First-principles data

Compound; Symmetry; Case; Theory; Remark; ΔEB(Ca 2p) relative to Ca_Ga (q = -1) [eV]; Initial-state term of ΔEB(Ca 2p) (reference: Ca on the Ga site, defect charge -1) [eV]; Ca 2p XPS shift due to final-state effects (referenced to calcium substituting for gallium in the -1 charge state) [eV]
β-Ga2O3; C2/m; Al on Ga's site next to Ca on Ga's site, charge -1, on the Ga site with 6 O at 1.94 to 2.07 Å, atom: Ca with 6 O at 2.16 to 2.32 Å, part of the defect; r2SCAN ΔSCF; such values missed their lab check, which had only other elements; 0.01; 0.01; 0.00